P$_{4}$Se$_{4}$ (P2$_{1}$/c), (011)-oriented surface
functional: r2SCAN+rVV10
surface formation energy: 0.18 J/m2

ordered Mg$_{0.2}$Cd$_{0.8}$Te (I$\bar{4}$), (310)-oriented surface
functional: DFT (r2SCAN)
surface formation energy: 0.39 J/m2